According to AM05, MgY2Ag in Fm-3m (remark: doubtful: it includes the strain energy of another functional's geometry) has a relative energy vs. the P4/mmm polymorph of 44.61 meV/atom. According to HSE06, AuTi<sub>4</sub>Hf<sub>2</sub>Sb in Pm has a formation energy from the elements of -0.32 eV per atom. At the HSE06 level, TiHf<sub>4</sub>Se<sub>5</sub>Te<sub>5</sub> in P3m1 shows a calculated E<sub>gap</sub> of 0.00 eV. At the PBEsol level, SiP2 in Pa-3 (on the lattice of GeP2) shows a density of states N(E) averaged over approximately E<sub>F</sub> ± 0.4 eV of 0.162 states/eV per atom. According to r2SCAN, Ga<sub>3</sub>AlPBi<sub>3</sub> in Pmm2 has a density of 6.460 g/cm3, an avg. NN distance r<sub>NN</sub> of 2.624 Å, a lattice constant a of 4.315 Å, a unit-cell parameter b of 4.335 Å, a lattice constant c of 12.29 Å and a mean bond length between the Bi site and its 4 nearest neighbours of 2.712 Å. According to vdW-DF2, HgBe7S5Se3 in P3m1 has an effective mass of electrons of 0.81 m₀. According to HSE06, B<sub>6</sub>As<sub>5</sub>Sb in Cm ((001)-plane biaxial strain: +1%) has a longest As–X distance (X = first-shell neighbor) of 2.134 Å and a strain perpendicular to the (001) plane of -0.451 %. At the HSE06 level, Hg<sub>4</sub>ZnS<sub>4</sub>Se in P1 (with the lattice vectors of ZnCd<sub>4</sub>S<sub>4</sub>Se) shows an avg. NN distance r<sub>NN</sub> of 2.458 Å and a mean bond length between the Hg site and its 4 nearest neighbours of 2.573 Å. At the rev-vdW-DF2 level, Cu3Au-type Ir<sub>3</sub>Ta shows a density of states N(E) averaged over approximately E<sub>F</sub> ± 0.2 eV of 0.366 states/eV per atom and a ⟨v<sub>F</sub>⟩ of 6.053 10⁵ m/s. According to r2SCAN, Heusler Zn<sub>2</sub>AgAu has a calculated E<sub>gap</sub> of 0.00 eV. At the HSE06 level, Ag<sub>6</sub>RbCsTe<sub>4</sub> in C2/m (under uniaxial strain of +1.6% in the [001] direction, other dimensions fixed) shows an avg. NN distance r<sub>NN</sub> of 2.880 Å, a shortest Ag–neighbor distance in the first coordination shell of 2.668 Å and a longest Ag–X distance (X = first-shell neighbor) of 3.145 Å. At the PBEsol level, AuK<sub>5</sub>As<sub>2</sub> in R-3m (remark: without LO-TO splitting) shows a maximum zone-center phonon frequency (no LO-TO splitting) of 197 cm-1. According to TPSS, Cd2Mn2SSe3 in P1 (+2.4% uniaxial strain along [001], other dimensions held) has a hole effective mass (harmonic mean over directions) of 0.628 m₀ and a maximum atom-resolved spin moment of 4.329 μB. According to HSE06, MgGeAs<sub>2</sub> in I-42d ((100)-plane biaxial strain: +1.2%) has a lattice constant c of 11.24 Å, a density of 4.113 g/cm3, an avg. NN distance r<sub>NN</sub> of 2.488 Å, a shortest Mg–neighbor distance in the first coordination shell of 2.622 Å, a longest Mg–X distance (X = first-shell neighbor) of 2.625 Å and a strain perpendicular to the (100) plane of -1.207 %. At the HSE06 level, PbHgKCs in Ama2 shows a formation energy from the elements of -0.25 eV per atom. According to HSE06, Ag2HgSiSe3Te in Cm (-0.75% biaxial strain in the (010) plane) has a mean atomic volume of 27.1 Å3/atom. At the HLE17 level, Mg2In3MnS8 in R-3m shows a magnetic moment of 0.29 μB per atom. At the HSE06 level, RuCs<sub>2</sub>Cl<sub>2</sub>Br<sub>4</sub> in I4/mmm shows a magnetic moment of 0.22 μB per atom. At the HSE12+SOC level, CuZnGa2 in Cmcm (-2% biaxial strain in the (010) plane) shows a mean atomic volume of 15.4 Å3/atom. According to PBEsol, CN in Pnnm (at 16 GPa) has a mean atomic volume of 5.9 Å3/atom. At the PBEsol level, NiPd<sub>2</sub>Si<sub>4</sub> in C2/m (+1.6% axial strain in the [100] direction) (remark: doubtful: it relaxed to a cell whose proportions differ from the given one's by over 8%) shows a mean atomic volume of 14.6 Å3/atom. At the PBEsol level, MgCd<sub>3</sub>S<sub>3</sub>Te in Amm2 shows a mean atomic volume of 21.2 Å3/atom. At the HSE06 level, NaGaTe2 in P-4m2 (+0.5% biaxial strain in the (001) plane) shows an E<sub>onset</sub> (α = 10 μm⁻¹) of 3.009 eV, a R at 589 nm of 20.52 %, a n at 589 nm of 2.641, a 589 nm extinction coefficient of 0.186, a n at 193 nm of 2.106 and a 193 nm extinction coefficient of 1.938. At the HSE06 level, V<sub>4</sub>C<sub>2</sub>InSn in P-6m2 shows an elastic tensor component C<sub>44</sub> of 118.6 GPa. At the PBEsol level, Zn<sub>6</sub>Ir<sub>3</sub>Ta<sub>2</sub>Hf in Cmm2 (remark: without LO-TO splitting) shows a maximum zone-center phonon frequency (no LO-TO splitting) of 202 cm-1. According to HSE06, Mo<sub>2</sub>C in P-31m has a density of states N(E) averaged over approximately E<sub>F</sub> ± 0.2 eV of 0.487 states/eV per atom. At the LDA level, SnSr<sub>2</sub>I<sub>6</sub> in R-3m shows an effective mass of electrons of 0.37 m₀. According to HSE06, MnNiSeS in Pmm2 (+1% uniaxial strain along [010]) has a calculated E<sub>gap</sub> of 0.00 eV. At the rVV10 level, MoMn<sub>2</sub>SeTe<sub>5</sub> in Cm (remark: doubtful) shows a density of states N(E) averaged over approximately E<sub>F</sub> ± 0.2 eV of 0.313 states/eV per atom, a DOS spin polarization near E<sub>F</sub> of 27.33 % and a maximum atom-resolved spin moment of 1.801 μB. At the PBEsol level, Ag<sub>3</sub>Ni<sub>4</sub>Co in P4mm shows a magnetic moment of 0.47 μB per atom. At the SevenNet-0 (machine-learned potential) level, Sn<sub>3</sub>Ni<sub>8</sub> in C2/m shows a formation energy from the elements of -0.19 eV per atom. At the HSE06 level, Al<sub>2</sub>PtTi in P4/mmm (remark: doubtful: it includes the strain energy of another functional's geometry) shows a formation energy from the elements of -0.82 eV per atom.